Calculated properties

WC predicts that Sr2AgO2I [R-3m] has a m$_{h}$* (harmonic average over directions) of 0.673 mₑ.
BLYP predicts that Tl$_{2}$CdPbBr$_{6}$ [R3] has a m$_{h}$* (harmonic average over directions) of 1.664 mₑ.
AK13 gives Mg$_{3}$Hf$_{2}$ZrO$_{9}$ [Cmmm] (remark: doubtful) a m$_{h}$* (harmonic average over directions) of 0.650 mₑ.
r2SCAN gives SrPb$_{2}$Te$_{3}$ [P$\bar{3}$m1] a m$_{h}$* (harmonic average over directions) of 0.266 mₑ.
mBJ predicts that AuBSe$_{2}$ [I$\bar{4}$2d] has a m$_{h}$* (harmonic average over directions) of 0.653 mₑ.
PBEsol gives LiYSe$_{2}$ [P3m1] a m$_{h}$* (harmonic average over directions) of 0.440 mₑ, a VRH shear modulus G of 10.14 GPa, a polycrystalline Young's modulus (Hill) of 28.07 GPa, a second-order elastic constant C$_{11}$ of 85.12 GPa and a second-order elastic constant C$_{12}$ of 24.46 GPa.
PBEsol gives Cs$_{2}$AgRhCl$_{6}$ [P$\bar{3}$m1] a m$_{h}$* (harmonic average over directions) of 2.475 mₑ, a VRH shear modulus G of 4.95 GPa, a polycrystalline Young's modulus (Hill) of 12.78 GPa, a second-order elastic constant C$_{11}$ of 24.95 GPa and a second-order elastic constant C$_{12}$ of 7.60 GPa.
LDA gives B$_{2}$Al$_{4}$P$_{5}$As [P3m1] a m$_{h}$* (harmonic average over directions) of 0.367 mₑ.